[HSE06] SnGe5Te6 [Cm, monoclinic], In at the Ge position (InGe) (site 4 of 5), substitution level 1/15: calculated maximum gap around the Fermi energy = 0.353 eV, calculated HOMO-LUMO gap = 0.000 eV
[GAM] YScGa [P4/nmm, tetragonal], neutral Ga-on-Y antisite defect (GaY), relative to the pure elements, supercell of 24 atoms (remark: doubtful: it includes the strain energy of another functional's geometry): energy of formation = 1.22 eV
[r²SCAN+SOC] Pt4AgZn5 [P4/mmm, tetragonal], neutral Ag-site vacancy (VAg), relative to the pure elements, supercell of 40 atoms (remark: doubtful: it includes the strain energy of another functional's geometry): energy of formation = 0.54 eV
[HISS+SOC] AuRhO2 [P63/mmc, hexagonal], (10-10) surface, 13.3 Å thick film (remark: doubtful: it includes the strain energy of another functional's geometry): surface energy = 1.26 J m-2
[PBEsol] MoPd2 [Cmcm], (100) surface, 16.4 Å film: DOS near EF (about ±0.2 eV) = 0.936 states/eV per atom
[vdW-DF2] InGaZnO4 (indium gallium zinc oxide) [R3m, rhombohedral], Mg at the Ga position (MgGa), substitution level 1/4: net spin magnetisation per cell = 0.992 μ_B, maximum site-projected spin moment = 0.143 μ_B
[r²SCAN0] KRbSn2SO2 [C2/m, monoclinic] (remark: doubtful: it includes the strain energy of another functional's geometry): ΔE_mix vs. R-3m KRbSn2O3 and R-3m KRbSn2S3 = 19.83 meV per atom
[HSE06+D3(BJ)] Bi3Te2S [P-3m1], Ti substituting for Bi (next to 3 Bi), 1 in 18: calculated maximum gap around the Fermi energy = 0.221 eV, calculated HOMO-LUMO gap = 0.000 eV, maximum site-projected spin moment = 0.092 μ_B
[HSEsol] Sr2CuO2Br [R-3m, rhombohedral], (11-20) surface, 6.0 Å thick film: VBM depth below vacuum = 4.30 eV
[r2SCAN] Ir3B2 [Fdd2, orthorhombic], neutral B-site vacancy (VB), in the iridium-rich limit, using a cell of 30 atoms: energy of formation = 1.48 eV
[r2SCAN] ScNbPd14 [P4/mmm, tetragonal], neutral Pd-site vacancy (VPd) (site 5 of 5), supercell of 32 atoms: DOS near EF (about ±0.4 eV) = 0.872 states/eV per atom
[BEEF-vdW] Mg7Sn [I4/mmm, tetragonal], (100) surface, 11.2 Å thick film (remark: doubtful: it includes the strain energy of another functional's geometry): surface energy = 0.75 J m-2
[DD-r²SCANH] SnGeSi2O8 [P2/m], neutral Si vacancy, 48-atom cell (remark: doubtful): calculated maximum gap around the Fermi energy = 3.362 eV
[PBEsol] ordered Mg0.4Cd0.6S0.6Te0.4 [R3m, rhombohedral], (11-20) surface, 6.4 Å thick film: electron affinity (EA) = 3.77 eV
[r2SCAN] Al2AsSb [Pm], neutral Al interstitial, 24-atom cell, from the pure elements: energy of formation = 2.94 eV
[SCAN+rVV10] Hf3Ge2 [P4/mbm], Sb substituting for Hf (4-fold site), 1 in 18: DOS near EF (about ±0.4 eV) = 0.550 states/eV per atom